Calculated properties

ordered CdS0.6Te0.4(1 0 0) [Imm2], 6.5-Å-thick slab by HISS => electron affinity (EA) 3.58 eV
BiSbSeTe2 [R-3m], sheet, 3 monolayers by r2SCAN+D3(BJ) => energy of cleavage 0.33 J m-2
Rh3Ga4 [R-3m], neutral Rh vacancy (14-fold site), 28-atom cell, Rh-rich by SevenNet-0 (machine-learned potential) => E_f 1.59 eV
PtY2N2 [I4/mmm] by r²SCAN => DOS near EF (about ±0.4 eV) 0.114 states/eV per atom
ZrAgCu [P-6m2], Nb substituting for Zr, 1 in 12 by r2SCAN+SOC => DOS near EF (about ±0.4 eV) 0.585 states/eV per atom
ordered In0.2Ga0.8As0.4Sb0.6 [Cm], neutral As(Ga) defect (next to 1 As and 3 Sb), 30-atom supercell, referenced to the pure elements by PET-OMAD-S (machine-learned potential) => E_f 1.33 eV
Ag5Sn, (010) film, about 9 Å thick ({110} on the underlying cubic axes), with Au for the outermost Ag by GGA-PBEsol => average nearest-neighbour interatomic distance 2.768 Å, distance between the outermost atomic planes 6.994 Å, dNN between a substituted site and the rest of the film 2.732 Å
rhombohedral Sb2Te3 [R-3m] by r2SCAN+rVV10 => computed widest band gap in the vicinity of the Fermi level 0.272 eV, computed energy gap between occupied and unoccupied states 0.272 eV; vs lab value: band gap 0.3 eV (rhombohedral)